Computed values

Compound, Case, Method, Remark, VBM depth below vacuum [eV]
Cu2WS4, "sheet, +4% biaxial strain in its plane", rev-vdW-DF2, -, 5.9
Pb2SSe, "sheet, +2% uniaxial strain along a shortest lattice vector", PBEsol, doubtful, 4.4